First-principles data

Task: estimate the r2SCAN meta-GGA result for platinum on a rhenium site at an I2-type (0001) stacking fault in rhenium (P63/mmc) (remark: this method missed its lab check).
Answer: change in fault energy per 1% of sites, estimated for a dilute random solid solution 22.1 mJ/m²

Task: estimate the r2SCAN (VASP) result for sulfur replacing ruthenium at the intrinsic stacking fault on the (111) plane in ruthenium metal (Fm-3m) (remark: this method missed its lab check; the reference site may not be converged; a lower structure may be missing).
Answer: change in fault energy per 1% of sites, estimated for a dilute random solid solution 33.1 mJ/m²

Task: estimate the r2SCAN (VASP) result for Be replacing Ag at the coherent twin interface with (111) twin plane in elemental silver (Fm-3m) (remark: this method missed its lab check).
Answer: change in fault energy per 1% of sites, estimated for a dilute random solid solution -0.4 mJ/m²

Q: What does r2SCAN (VASP) give for P on Au's site at the intrinsic stacking fault on (111) in Au (Fm-3m) (remark: this method missed its lab check; a lower structure may be missing)?
A: The change in fault energy per 1% of sites, estimated for a dilute random solid solution is -5.1 mJ/m².